Simulation summary

A neutral Ta-on-Hf antisite in HfTaSSe3 (P3m1) (24-atom cell) was studied in mBEEF, where its density of states within about 0.4 eV of the Fermi energy equals 0.420 states/eV per atom.
Within HSE06+D3(BJ), a sheet of VP2S6 (R3) (1L) is found to have a magnetic moment per atom of 0.1 μB per atom.